Simulation summary

According to rev-vdW-DF2//r²SCAN+rVV10, adsorbed Fe(CO)5 on hydroxylated alpha-Al2O3(0001), 15.3 bridging OH/nm² (adsorbed without dissociation, 0.73/nm²) (remark: not checked against measurements) has an Ead (negative values indicate attraction to the surface) of -0.51 eV.
According to r²SCAN+rVV10, Hf(OtBu)4 adsorbed on bare Ru(0001) (adsorbed without dissociation, 0.63/nm²) (remark: this method missed its lab check) has an Ead (negative values indicate attraction to the surface) of -2.96 eV.
At the r²SCAN+rVV10 in VASP level, EtSH adsorbed on Si(110), with one H on each top Si atom (coverage 0.80 per nm², intact) (remark: not checked against measurements) shows an Ead (negative values indicate attraction to the surface) of -0.29 eV.
At the ωB97M-V//r²SCAN+rVV10 level, CH2F2/α-quartz SiO2(0001), geminal silanol density 9.7 nm⁻² (adsorbed without dissociation, 0.70/nm²) (remark: the same calculation in r2SCAN+rVV10 missed its lab check) shows an Ead (negative values indicate attraction to the surface) of -0.27 eV.
According to r²SCAN+rVV10//rev-vdW-DF2, Mo(110) with adsorbed BH2Cl (remark: the same calculation in rev-vdW-DF2 missed its lab check) has an adsorption energy, with more negative values meaning stronger binding of -2.97 eV and a formation energy (gas-phase references: BH3, HCl, H2) of -3.91 eV.
At the RPA@PBEsol//r²SCAN+rVV10 level, the TiCl4/m-HfO2(-111) adsorption system, fluorinated surface with 18.3 fluorine atoms/nm² (adsorbed without dissociation, 0.76/nm²) (remark: not checked against measurements; partly dissociated, with a bond stretched by over 18%; the surface is metastable, as it has a lower form; a bond of the surface opens) shows an Ead (negative values indicate attraction to the surface) of -0.99 eV.
According to ωB97M-V//r²SCAN+rVV10, a freestanding WS2 monolayer with adsorbed NH2 (adsorbed without dissociation, 0.72/nm²) (remark: not checked against measurements) has an Ead (negative values indicate attraction to the surface) of -0.17 eV.
According to r²SCAN+rVV10, O3 adsorbed on fluorinated anatase TiO2(101), with 5.2 terminal F and 5.2 bridging F per nm² (coverage 0.86 per nm², intact) (remark: not checked against measurements) has an Ead (negative values indicate attraction to the surface) of -0.24 eV.